{"compound": "ZrNb5CN5", "space_group": "P4mm", "system": "uniaxially strained by -1.6% along [001]", "method": "GGA-PBEsol", "DOS within ~0.4 eV of EF [states/eV per atom]": 0.445, "uniaxial stress (+ tensile, − compressive) [GPa]": -10.00}
{"compound": "LaLuAl2O6", "space_group": "P-3m1", "method": "DFT-LDA", "calculated bandgap [eV]": 3.6}
{"compound": "Cd5S3SeTe", "space_group": "Imm2", "method": "PET-OMat-S+D3(BJ) (machine-learned potential)", "formation energy [eV per atom]": -0.6}
{"compound": "LaPbAlTiO6", "space_group": "F-43m", "method": "GGA-PBE", "calculated bandgap [eV]": 2.6}
{"compound": "Sn2S2SeTe", "space_group": "P3m1", "system": "+1.12% shear strain between [11-20] and [1-100]", "method": "DFT-LDA", "DOS within ~0.2 eV of EF [states/eV per atom]": 0.242}
{"compound": "SnCSi2O8", "space_group": "Imm2", "method": "MACE-MPA-0 (machine-learned potential)", "remark": "without LO-TO splitting", "highest phonon wavenumber at q = 0 (without LO–TO splitting) [cm⁻¹]": 2388}
{"compound": "Ca2BiNbO6", "space_group": "P4/mmm", "method": "MACE-MPA-0 (machine-learned potential)", "lowest optical phonon frequency at Γ (imaginary shown as negative) [cm⁻¹]": -231.9}
{"compound": "MoSSe", "space_group": "P-6m2", "method": "DFT-LDA", "volume per atom [Å^3/atom]": 18}
{"compound": "6H-SiC", "space_group": "P63mc", "system": "started as P63mc (form 2)", "method": "PET-OMat-S (machine-learned potential)", "energy relative to the P3m1 phase [meV/atom]": 0.07}
{"compound": "Ga2Al3AsSb4", "space_group": "Imm2", "method": "GGA-PBE", "length of lattice vector a [Å]": 4.336, "b-axis lattice constant [Å]": 4.343, "c [Å]": 30.61, "density ρ [g cm⁻³]": 4.508, "avg. NN distance rNN [Å]": 2.642}
{"compound": "AlTaO4 (aluminium tantalate)", "space_group": "Cmc21", "system": "+0.75% biaxial strain parallel to (001)", "method": "GGA-PBE", "remark": "doubtful", "hole effective mass (harmonic mean over directions) [m_e]": 1.189}
{"compound": "TiSiO4 (titanium orthosilicate)", "space_group": "Cmmm", "method": "SevenNet-0 (machine-learned potential)", "G_VRH [GPa]": 136.3, "E_VRH [GPa]": 343.6, "Poisson's ratio (Voigt–Reuss–Hill average)": 0.261, "longitudinal wave velocity of the polycrystalline aggregate [km s⁻¹]": 10.07, "polycrystalline transverse sound velocity [km s⁻¹]": 5.728, "ΘD (elastic) [K]": 900.6}
{"compound": "CaHfO2F2", "space_group": "R3m", "method": "WC", "electron effective mass m* [m_e]": 1.61}
{"compound": "ReSSe", "space_group": "P-3m1", "method": "rev-vdW-DF2", "density ρ [g cm⁻³]": 8.841, "avg. NN distance rNN [Å]": 2.444, "length of lattice vector a [Å]": 3.185, "c [Å]": 12.71, "mean Re-site bond distance (CN = 6) [Å]": 2.482}
{"compound": "HfTi3O8", "space_group": "P2", "method": "GGA-PBEsol", "length of lattice vector a [Å]": 4.635, "b-axis lattice constant [Å]": 5.547, "c [Å]": 4.959, "density ρ [g cm⁻³]": 5.862, "avg. NN distance rNN [Å]": 1.893, "cell angle beta (conventional cell) [deg]": 90.91}
{"compound": "MgZn3S2Se2", "space_group": "P3m1", "method": "PBEsol+D3", "remark": "without LO-TO splitting", "highest phonon wavenumber at q = 0 (without LO–TO splitting) [cm⁻¹]": 386}
{"compound": "ordered WGe0.5Si1.5", "space_group": "Cmmm", "system": "uniaxial ε_[100] = -3%, ε⊥ = 0", "method": "SevenNet-0 (machine-learned potential)", "lowest optical phonon frequency at Γ (imaginary shown as negative) [cm⁻¹]": 74.81}
{"compound": "VNbO4", "space_group": "I-4m2", "method": "GGA-PBEsol", "length of lattice vector a [Å]": 3.858, "c [Å]": 9.635, "density ρ [g cm⁻³]": 4.813, "avg. NN distance rNN [Å]": 1.969, "distance from oxygen to the closest atom in its first coordination shell [Å]": 1.967, "d_max from O to its first coordination shell [Å]": 2.022}
{"compound": "WVSn2S8", "space_group": "C2/m", "system": "uniaxially strained by +1.5% along [010]", "method": "GGA-PBEsol", "DOS within ~0.4 eV of EF [states/eV per atom]": 0.468, "E(ε) − E(0) [meV/atom]": 0.287, "uniaxial stress (+ tensile, − compressive) [GPa]": 0.441}
{"compound": "KSnAsCl2", "space_group": "P-6m2", "method": "GGA-PBE", "formation energy [eV per atom]": -0.8}
{"compound": "MoCrO6", "space_group": "Amm2", "system": "(001) biaxial strain, ε∥ = +3.6%, ε⊥ = 0", "method": "r2SCAN meta-GGA", "hole effective mass (harmonic mean over directions) [m_e]": 1.670}
{"compound": "ordered Si0.5Ge0.5", "space_group": "Imm2", "method": "GGA-PBEsol", "d_max from Ge to its first coordination shell [Å]": 2.461}
{"compound": "NbSn3S4Se4", "system": "2D sheet", "method": "SCAN", "remark": "doubtful", "workfunction [eV]": 5.6}
{"compound": "WMo3S5Se3", "space_group": "Pm", "method": "PBE+D3(BJ)", "remark": "without LO-TO splitting", "highest phonon wavenumber at q = 0 (without LO–TO splitting) [cm⁻¹]": 439}
{"compound": "ordered AlP0.5As0.5", "space_group": "R3m", "system": "-0.75% biaxial strain parallel to (0001)", "method": "GGA-PBE", "volume per atom [Å^3/atom]": 22}
{"compound": "VW", "space_group": "Cmmm", "system": "-1% biaxial strain parallel to (001)", "method": "MACE-MPA-0 (machine-learned potential)", "volume per atom [Å^3/atom]": 15}
{"compound": "Li5VP2O9", "space_group": "I4/mcm", "system": "+1% biaxial strain in the (100) plane", "method": "MACE-MPA-0 (machine-learned potential)", "volume per atom [Å^3/atom]": 11}
{"compound": "CdZrCSe", "space_group": "P3m1", "system": "uniaxially strained by +2% along [0001]", "method": "PBE+D2", "calculated lowest direct bandgap [eV]": 0.990}
{"compound": "HfZrNb2N4", "space_group": "P2/m", "system": "+1.6% biaxial strain parallel to (001)", "method": "GGA-PBEsol", "calculated bandgap [eV]": 0.0}
{"compound": "CrMnO4", "space_group": "P21/m", "system": "uniaxially strained by -1.6% along [001]", "method": "GGA-PBEsol", "net magnetic moment μ [μB per atom]": 0.8, "lab value": "unstrained Mn0.5Cr0.5O2 (alloy, orthorhombically distorted rutile, CaCl2 type, Pnnm): saturation moment per atom 0.107 μB"}
{"compound": "VMo2Mn3C4", "space_group": "Amm2", "method": "GGA-PBE", "maximum site-projected spin moment [μB]": 2.010}
{"compound": "Li3Mn4CoO8", "space_group": "C2/m", "method": "PBE+U", "net magnetic moment μ [μB per atom]": 0.2}